[PBEsol on r²SCAN geometries] Ga-for-W substitution in amorphous Ru46W28N26, mean over sites (remark: not checked against measurements; a learned potential made the glass; some hops end in hardly any well; only 2 sites gave a value; sites were chosen for an easy hop of the host's atom): Em into a neighbouring V_W = 0.40 eV